Computed values

| Compound | Space group | Method | Result |
|---|---|---|---|
| LiN2NiSr2 | Pmmm | r²SCAN | mass per unit volume 4.28 g/cc |
| Os2ScSi2 | I4/mmm | r²SCAN | mass per unit volume 10.08 g/cc; energy relative to competing phases 49 meV atom⁻¹; cohesion energy 6.58 eV per atom; D(E_F) 0.57 per eV per atom |
| MgMn2Sb2 | P-3m1 | r²SCAN | mass per unit volume 5.20 g/cc; energy relative to competing phases 39 meV atom⁻¹; cohesion energy 2.92 eV per atom |
| CuO3Tm | R3c | r²SCAN | mass per unit volume 8.71 g/cc; energy relative to competing phases 94 meV atom⁻¹ |
| CaCdSn | P-62m | r²SCAN | mass per unit volume 5.67 g/cc; energy relative to competing phases 14 meV atom⁻¹; cohesion energy 2.72 eV per atom; D(E_F) 0.11 per eV per atom |
| Ca3N4Zn | P4/mmm | r²SCAN | mass per unit volume 3.27 g/cc; cohesion energy 4.04 eV per atom; D(E_F) 0.306 per eV per atom |
| Cs2AgLaF6 | Fm-3m | r²SCAN | mass per unit volume 4.89 g/cc; energy relative to competing phases 61 meV atom⁻¹; cohesion energy 4.49 eV per atom |
| ordered Sr0.5Ca0.5Hg3 | P-6m2 | r²SCAN | mass per unit volume 10.64 g/cc; energy relative to competing phases 7 meV atom⁻¹; cohesion energy 1.28 eV per atom; D(E_F) 0.44 per eV per atom |